Simulation summary

formula; space group; system; functional; remark; WF shift vs. the pristine surface [eV]
Rh; Fm-3m; tungsten impurity atom on the (111) facet, vicinal (332) face without reconstruction, 12.3 Å terraces separated by close-packed B ledges (triangular microfacets), one ledge-attached W adatom per 8.0 Å of ledge; GGA-PBEsol; converged only to about 0.04 eV; -0.10
NiAl; Pm-3m; O atom adsorption on the (110) surface, unreconstructed (5 4 -1), [1-11]-oriented steps, w = 10.5 Å, step-site O at 1 per 9.9 Å of step, coordination 1 Al(edge) + 1 Al(foot) + 1 Ni(edge); GGA-PBEsol; converged only to about 0.04 eV; 0.05
Al; Fm-3m; indium impurity atom on the (111) facet, In adsorbed at a threefold hcp site on the terrace, one every 8.5 Å along the step direction, unreconstructed (332) vicinal with 13.1 Å wide terraces and close-packed type-B steps (triangular microfacets); GGA-PBEsol; converged only to about 0.04 eV; -0.05